Calculated properties

With r²SCAN+rVV10, we obtain for one triplet O2 molecule in Nb2O5 with an amorphous structure (static geometry at the minimum-energy site of one simulation cell, centre 2.68 Å from the closest atom of the guest-free glass, closest contact O···O = 2.68 Å) (remark: a learned potential made the glass; the search can miss sites where the gas takes an electron or reacts) a highest harmonic vibrational wavenumber of the guest in the rigid glass of 1610 cm-1, an ω_harm of the guest (2nd highest mode, fixed host) of 200 cm-1, a 3rd highest harmonic frequency of the guest (host atoms fixed) of 160 cm-1, a 4th highest harmonic frequency of the guest (host atoms fixed) of 130 cm-1, a 5th highest harmonic frequency of the guest (host atoms fixed) of 110 cm-1 and a 6th highest harmonic frequency of the guest (host atoms fixed) of 100 cm-1.